With SevenNet-l3i5 (machine-learned potential), we obtain for Ni3Pd3FeTi in P-4m2 an arithmetic mean of the Voigt and Reuss shear moduli of 60.42 GPa, a polycrystalline Young's modulus (Hill) of 163.0 GPa, a second-order elastic constant C11 of 231.6 GPa, a second-order elastic constant C12 of 152.1 GPa, a second-order elastic constant C13 of 151.3 GPa and a second-order elastic constant C33 of 250.0 GPa.
With LDA, we obtain for hexagonal GST (+2% [11-20] uniaxial strain) an energy relative to the unstrained structure of 2.473 meV atom⁻¹ and a uniaxial stress (tension positive) of 1.394 GPa.
With r²SCAN, we obtain for SnTiSe4 in Pmc21 (remark: doubtful: it includes the strain energy of another functional's geometry) a total energy minus that of the P3m1 configuration in which 0% of pairs are unlike of 38.57 meV atom⁻¹.
Calculations on Ga3AlN4 in P3m1 (-1.6% uniaxial strain along [0001]) with PBEsol+D3 yield a harmonic mean of the directional hole effective masses of 0.489 mₑ, an energy relative to the unstrained structure of 3.008 meV atom⁻¹ and a uniaxial stress (tension positive) of -5.525 GPa.